* bare TaC(100) slab, recoil ejection of Ta from the surface, Ta bonded to 5 C atoms of the slab and 0.18 Å lower than the highest atom, initial velocity along the outward normal, 0.79 nm² supercell, T = 0 K: DFT (r2SCAN) average Ta-C bond length to the surface before the kick 2.21 Å, Bader charge on the kicked Ta atom before the kick 1.86 e, mean Bader charge on the bonded C neighbors before the kick -1.84 e